At the r2SCAN level, Y8GeP3S4 [R-3m, No. 166] shows a reflectance (450 nm) of 26 %, a reflectance (550 nm) of 24 %, a reflectance (633 nm) of 23 % and a reflectance (650 nm) of 23 %.

According to r2SCAN, TiIr5 [Cmmm, No. 65] has a reflectance (450 nm) of 66 %, a reflectance (550 nm) of 66 %, a reflectance (633 nm) of 66 % and a reflectance (650 nm) of 67 %.

At the r2SCAN level, ScPd9Cu2 [P4/mmm, No. 123] shows a reflectance (450 nm) of 60 %, a reflectance (550 nm) of 58 %, a reflectance (633 nm) of 63 % and a reflectance (650 nm) of 65 %.

According to r2SCAN, Y2Au [Pnma] has a reflectance (450 nm) of 42 %, a reflectance (550 nm) of 51 %, a reflectance (633 nm) of 53 % and a reflectance (650 nm) of 53 %.

At the r2SCAN level, HfFe2P2 [P-3m1] shows a reflectance (450 nm) of 42 %, a reflectance (550 nm) of 44 %, a reflectance (633 nm) of 49 % and a reflectance (650 nm) of 50 %.

At the r2SCAN level, TiNiAl [P-62m] shows a reflectance (450 nm) of 54 %, a reflectance (550 nm) of 58 %, a reflectance (633 nm) of 59 % and a reflectance (650 nm) of 59 %.

At the r2SCAN level, TaVMo3 [Cmcm, No. 63] shows a reflectance (450 nm) of 60 %, a reflectance (550 nm) of 60 %, a reflectance (633 nm) of 61 % and a reflectance (650 nm) of 61 %.

According to r2SCAN, VRh6Pt [P4/mmm, No. 123] has a reflectance (450 nm) of 76 %, a reflectance (550 nm) of 79 %, a reflectance (633 nm) of 79 % and a reflectance (650 nm) of 79 %.

At the r2SCAN level, La3Pd2Al4 [C2/m] shows a reflectance (450 nm) of 55 %, a reflectance (550 nm) of 55 %, a reflectance (633 nm) of 57 % and a reflectance (650 nm) of 57 %.

According to r2SCAN, Sc4HfAl5 [P4/mmm, No. 123] has a reflectance (450 nm) of 48 %, a reflectance (550 nm) of 50 %, a reflectance (633 nm) of 53 % and a reflectance (650 nm) of 53 %.

At the r2SCAN level, MnNi2Rh [I-4m2, No. 119] shows a reflectance (450 nm) of 66 %, a reflectance (550 nm) of 65 %, a reflectance (633 nm) of 66 % and a reflectance (650 nm) of 66 %.

According to r2SCAN, Sr2In3Sn2 [C2/m, No. 12] has a reflectance (450 nm) of 63 %, a reflectance (550 nm) of 60 %, a reflectance (633 nm) of 59 % and a reflectance (650 nm) of 58 %.